Computed values

crystal & symmetry & system & functional & remark & result & measured \\
\hline
InAl3C3 & P-6m2 & C-site N (NC) (5-fold site), x_N = 16.7% & LDA & - & lattice constant a 3.348 Å; lattice constant c 9.302 Å; mean distance from the doped site to its 5 nearest neighbours 2.023 Å; change in volume per atom -2.696 % & - \\
TaWS2Se2 & P-6m2 & neutral W vacancy, 24-atom cell & PBE+D3(BJ) & - & density of states within about 0.4 eV of the Fermi level 0.697 states/eV per atom & - \\
SnGeSeTe & R3m & - & PBEsol & - & formation energy -0.26 eV/atom & - \\
PbF2 & Fm-3m & - & PET-MAD-S 1.6 (machine-learned potential) & - & longitudinal speed of sound in a polycrystal 3.716 km/s; transverse speed of sound in a polycrystal 1.796 km/s; elastic Debye temperature 232.1 K & longitudinal speed of sound = 3.431 km/s (fluorite, 300 K, Hill average of single-crystal elastic constants, ultrasonic pulse), transverse speed of sound = 1.72 km/s (fluorite, polycrystal), Debye temperature = 218 K (β) \\
BaZnAsF & P4/nmm & - & HSE06 & - & calculated smallest direct gap 1.071 eV & - \\
ordered Ge0.25Si0.75 & P3m1 & Si-site Al (AlSi) (next to 1 Ge and 3 Si), 1 of 27 replaced & PBE & doubtful: it includes the strain energy of another functional's geometry & substitution energy 0.53 eV & - \\
orthorhombic NiGe & Pnma & (010) surface, 8.6 Å film & PBEsol & - & work function 4.75 eV & - \\
TiPt3SSe7 & Pm & neutral vacancy on the Se sublattice (VSe) (site 6 of 7), 24-atom cell, chemical potentials of the pure elements & PBE+D3(BJ) & - & formation energy 1.96 eV & - \\
LiTa2S4 & - & neutral vacancy on the S sublattice (VS) (6-fold site) in a sheet, 28-atom cell, chemical potentials of the pure elements & PET-MAD-S 1.6 (machine-learned potential) & - & formation energy 4.39 eV & - \\
Ti3CrN4 & P4/mmm & neutral Cr vacancy, 32-atom cell, from the pure elements & r2SCAN & - & formation energy 0.72 eV & - \\
B2 ScAl & Pm-3m & - & PBEsol & - & volume 18.7 Å³/atom & - \\
PdAuCuSn2 & P3m1 & - & PET-OMAD-S (machine-learned potential) & without LO-TO splitting & highest zone-center phonon frequency 214 cm-1 & - \\
CoSn2 & - & (101) film, about 8 Å thick, with Sc for the outermost Sn & PBEsol & - & work function 3.86 eV & - \\
TiSnS4 & C2/m & - & LDA & doubtful: it includes the strain energy of another functional's geometry & formation energy -0.91 eV/atom & - \\
Pt2CdZn & P4/mmm & Sn substituting for Cd, 1 in 8 & PBEsol & - & density of states within about 0.4 eV of the Fermi level 0.225 states/eV per atom & - \\
Ag & Fm-3m & - & SCC-DFTB (tight binding) & - & density of states within about 0.2 eV of the Fermi level 0.337 states/eV per atom; mean Fermi velocity 11.67 10⁵ m/s & - \\
rutile HfO2 & - & - & PBE & - & lattice constant a 4.860 Å; lattice constant c 3.224 Å & - \\
CuAl2-type CrSb2 & I4/mcm & neutral vacancy on the Sb sublattice (VSb), 24 atoms/cell & PBEsol & - & mean outward shift of the defect site's first shell of neighbours -0.028 Å; largest shift of a host atom 0.171 Å & - \\
As2S3 & P-1 & sheet, N = 2 layers & PBE+D3(BJ) & - & mean distance to the nearest neighbour 2.285 Å; height between the outermost atoms 7.383 Å; mean spacing of the layers 4.831 Å & - \\
ordered W0.5Mo0.5Se2 & Pmma & sheet, N = 2 layers & HSE06@PBE & - & electron affinity 3.55 eV & - \\
AlGa5As6 & Cm & - & r2SCAN & - & calculated band gap 0.84 eV & - \\
Ta3ZrNb2Sn2 & Pmm2 & - & LAK & - & density of states within about 0.4 eV of the Fermi level 0.961 states/eV per atom & - \\
CuInSTe & I212121 & In-site Sn (SnIn), x_Sn = 25% & PBE & - & lattice constant a 5.949 Å; lattice constant b 6.009 Å; lattice constant c 11.95 Å; mean distance from the doped site to its 4 nearest neighbours 2.807 Å; change in volume per atom 1.461 % & - \\
RuCoAl2 & P4/mmm & - & PET-OMat-S (machine-learned potential) & - & bulk modulus 180 GPa & - \\